Within rVV10, a 2D form of NbMoS3Se in Cm (1L nanosheet) is found to have an E_f of -0.89 eV atom⁻¹. Within HSE06+D3(BJ), Ta3Te5Se in Cm is found to have an E_f of -0.55 eV atom⁻¹. Within AM05, Zn2CdHg2Se2Te3 in Cm (remark: doubtful: it includes the strain energy of another functional's geometry) is found to have an E_f of -0.31 eV atom⁻¹. Within HSE06, LaSc3As4Te4 in Pm is found to have an E_f of -1.21 eV atom⁻¹. Ti3Al in Pmmn was studied in BLYP (remark: doubtful: it includes the strain energy of another functional's geometry), where its E_f equals -0.25 eV atom⁻¹. In experiments on Ti3Al (ε), the formation enthalpy is -110 kJ/mol. Within vdW-DF3-opt2, Y4CS3 in I4/mmm (remark: doubtful: it includes the strain energy of another functional's geometry) is found to have an E_f of -1.85 eV atom⁻¹. Within HSE06, Y2CrMoCSi2 in Cm (remark: doubtful: it includes the strain energy of another functional's geometry) is found to have an E_f of -0.50 eV atom⁻¹. Within PBEsol, Sr2Cu3Ga4Ge in P-4m2 is found to have an E_f of -0.34 eV atom⁻¹. Ti3Ta2NbGe4 in Amm2 was studied in PET-OMat-S (machine-learned potential), where its E_f equals -0.57 eV atom⁻¹. In5Cl3I2 in C2/m was studied in PBEsol (remark: doubtful: it relaxed to a cell whose proportions differ from the given one's by over 8%), where its E_f equals -0.67 eV atom⁻¹. Within MS-B86bl, CsLiTiF6 in P312 (remark: doubtful: it includes the strain energy of another functional's geometry) is found to have an E_f of -3.15 eV atom⁻¹. Mg4AsSe2I in I-4 was studied in r²SCAN, where its E_f equals -1.16 eV atom⁻¹.